Q: What does r2SCAN give for F bound to the Ti vacancy in Ti2AlN (P63/mmc) (F coordination: 1 Al + 2 Ti) (remark: not checked against measurements)?
A: The Eb of interstitial F to the vacancy (no ZPE, Eb > 0 for attraction) is 1.00 eV and the binding energy Eb between the vacancy and the F interstitial (zero-point vibrations included, positive if binding is favourable) is 0.98 eV.

Q: What does PBEsol on rescaled r2SCAN geometries give for F bound to the Al vacancy in PtAl2 (Fm-3m) (2-fold Al-coordinated F, one Pt atom transferred from the Pt to the Al sublattice) (remark: not checked against measurements; the lowest interstitial has a host atom off its site, which may take a high barrier to reach; in the undisturbed crystal it would dissolve less, bind to vacancies more strongly and perhaps move faster)?
A: The Eb of interstitial F to the vacancy (no ZPE, Eb > 0 for attraction) is 0.44 eV and the trapping energy of interstitial fluorine at the vacancy (positive if trapping is favourable, including r2SCAN zero-point energy) is 0.44 eV.

Q: What does PBEsol on rescaled r2SCAN geometries give for F bound to the N vacancy in Nb4N3 (I4/mmm) (energetically preferred N site, 6 Nb in the coordination shell of F) (remark: not checked against measurements; the lowest interstitial has a host atom off its site, which may take a high barrier to reach)?
A: The Eb of interstitial F to the vacancy (no ZPE, Eb > 0 for attraction) is 0.97 eV and the trapping energy of interstitial fluorine at the vacancy (positive if trapping is favourable, including r2SCAN zero-point energy) is 0.97 eV.

Task: estimate the PBEsol on rescaled r2SCAN geometries result for F bound to the Ru vacancy in RuO2 (P42/mnm) (2 Ru and 2 O around the F atom, O of the host moved out of lattice position) (remark: not checked against measurements; run without spin, though r2SCAN would give the crystal moments).
Answer: Eb of interstitial F to the vacancy (no ZPE, Eb > 0 for attraction) 1.88 eV and trapping energy of interstitial fluorine at the vacancy (positive if trapping is favourable, including r2SCAN zero-point energy) 1.89 eV

Task: estimate the r2SCAN result for F trapped at a vacancy of N in Ta4N5 (I4/m) (the lowest of the inequivalent N sites, F next to 4 Ta and 12 N) (remark: not checked against measurements; includes the vacancy's move to another kind of site).
Answer: Eb of interstitial F to the vacancy (no ZPE, Eb > 0 for attraction) 3.09 eV and binding energy Eb between the vacancy and the F interstitial (zero-point vibrations included, positive if binding is favourable) 3.12 eV